{"compound": "(102)-oriented tetragonal Pt₂ZnAl surface", "space_group": "P4/mmm, no. 123", "method": "r2SCAN+rVV10", "WF [eV]": 5.0}
{"compound": "Sc4Cr5WO24", "space_group": "Cmm2", "method": "DFT (r2SCAN)", "D_calc [g cm⁻³]": 3.43, "formation energy ΔEcp relative to the most competing phases [meV atom⁻¹]": 31, "cohesive energy (E_coh) [eV/atom]": 5.65}
{"compound": "Mn2AsTe", "space_group": "Pna21", "method": "the study of a magnetic slab (r2SCAN)", "increase in the most magnetic element's local moment at the surface [μ_B]": -0.08}
{"compound": "monoclinic FeAl₈Mo₇O₂₄", "space_group": "Pm, no. 6", "method": "r2SCAN+U", "remark": "the magnetic order is undecided", "maximum local magnetic moment [μ_B]": 3.94, "magnetization [T]": 0.20, "FM stabilisation energy against the most favourable competing order [meV per magnetic atom]": -61}
{"compound": "monoclinic TbLu₃Fe₄Si₈", "space_group": "Pm, no. 6", "method": "DFT (r2SCAN)", "D_calc [g cm⁻³]": 7.49, "Fermi-level density of states [per eV per atom]": 0.329}
{"compound": "Bi4Nb10WTcO36", "space_group": "P-1", "method": "hybrid DFT (HSE06)", "calculated band gap [eV]": 2.6}
{"compound": "tetragonal KCa₂Au₄", "space_group": "I4/mmm, no. 139", "method": "DFT-PBEsol", "D_calc [g cm⁻³]": 9.05, "formation energy ΔEcp relative to the most competing phases [meV atom⁻¹]": 57, "Fermi-level density of states [per eV per atom]": 0.36}
{"compound": "hexagonal strontium nickelate", "method": "DFT (r2SCAN)", "D_calc [g cm⁻³]": 5.44, "formation energy ΔEcp relative to the most competing phases [meV atom⁻¹]": 17, "cohesive energy (E_coh) [eV/atom]": 4.93}
{"compound": "monoclinic BaCuN", "space_group": "C2/c, no. 15", "method": "r2SCAN+rVV10", "bulk modulus B [GPa]": 61}
{"compound": "monoclinic LiSi₆N₄", "space_group": "Cc, no. 9", "method": "DFT (r2SCAN)", "D_calc [g cm⁻³]": 2.67, "formation energy ΔEcp relative to the most competing phases [meV atom⁻¹]": 66, "cohesive energy (E_coh) [eV/atom]": 5.28}
{"compound": "monoclinic Ti₇C₆N", "space_group": "C2/m, no. 12", "method": "DFT (r2SCAN)", "average volume per atom [Å^3/atom]": 10}
{"compound": "(310)-oriented NdOs₄P₁₂ skutterudite surface", "method": "DFT (r2SCAN)", "surface energy per unit area [J/m²]": 1.6}
{"compound": "orthorhombic diniobium carbide (Nb₂C)", "space_group": "Pbcn, no. 60", "method": "DFT (r2SCAN)", "net spin moment [Bohr magnetons per atom]": 0.0}
{"compound": "LiBC", "space_group": "P63/mmc", "method": "HSE06+D3", "net spin moment [Bohr magnetons per atom]": 0.0}
{"compound": "orthorhombic Si₃O₃N₂", "space_group": "Cmc2₁, no. 36", "method": "DD-r2SCANH", "calculated band gap [eV]": 8.3}
{"compound": "zinc-blende CdS", "space_group": "F-43m", "method": "hybrid DFT (HSE06)", "calculated band gap [eV]": 2.1, "expt.": "band gap 2.42 eV (sphalerite, 298 K)"}
{"compound": "orthorhombic Ba₂ZnS₃", "space_group": "Pnma, no. 62", "method": "DFT (r2SCAN)", "elastic shear modulus [GPa]": 27, "E [GPa]": 68}
{"compound": "rhombohedral AgSnBr₃", "space_group": "R3c, no. 161", "method": "r2SCAN+rVV10", "net spin moment [Bohr magnetons per atom]": 0.0}
{"compound": "Cd2GeSiAsP3", "space_group": "P1", "method": "DFT (r2SCAN)", "average volume per atom [Å^3/atom]": 22}
{"compound": "AgTaSiO5", "space_group": "C2/c", "method": "hybrid DFT (HSE06)", "ΔHf [eV/atom]": -2.4}
{"compound": "GdTi(BO3)2", "space_group": "P-1", "method": "r2SCAN+U", "ΔHf [eV/atom]": -3.2}
{"compound": "tetragonal ordered Cs₀.₅Na₀.₅CaReO₅", "space_group": "P4/nmm, no. 129", "method": "DFT (r2SCAN)", "formation energy ΔEcp relative to the most competing phases [meV atom⁻¹]": 13}
{"compound": "trigonal Ti₄Hg₂C₃", "space_group": "P3̄m1, no. 164", "method": "DFT (r2SCAN)", "calculated band gap [eV]": 0.0}
{"compound": "tetragonal ordered LiGa₀.₅Al₀.₅Si₂As₄", "space_group": "P4̄, no. 81", "method": "DFT (r2SCAN)", "ΔHf [eV/atom]": -0.3}